Calculated properties

* a-InGaZnO4, O atom (bonded to 1 Ga and 3 Zn; 2.71 Å from the defect) at an O vacancy holding one H (charge +1; as H on metal; the missing O was bonded to 2 In and 2 Zn; nearest metals In at 2.0 Å, Zn at 2.2 Å, Zn at 2.2 Å, In at 2.6 Å and Zn at 3.2 Å): DFT (r2SCAN) (remark: such values missed their lab check; a learned potential made the glass) nuclear quadrupole coupling constant C_Q of ¹⁷O 2.97 MHz, asymmetry parameter of the nuclear quadrupole interaction 0.74